DFT results

Within r²SCAN+rVV10 on rescaled rev-vdW-DF2 geometries, H replacing one Ni atom at a depth of 3.8 Å in Ni-terminated δ-Ni2Si(100) (b < a < c convention, H at the vacancy's side, vacancy formation taken into account) (remark: the same calculation in rev-vdW-DF2 missed its lab check on pure metals; the clean slab may be magnetic) is found to have a substitutional energy of H in place of Ni (H from ½ H2 gas, Ni to FM bulk Ni) of 1.77 eV.